Simulation summary

1. Si(100)-(2×1):H with one H bonded to each Si of every dimer, band of the Si-H stretch of SiH bonded to three Si (one mode per cell) at the reacting site after the step Si-H* + MoO2Cl2 → Si-MoO2Cl* + HCl, in-plane cell area of 1.2 nm²: GGA-PBEsol (remark: not checked against measurements; the product may have lower forms) infrared intensity per cell for polarization perpendicular to the surface 2.8 km/mol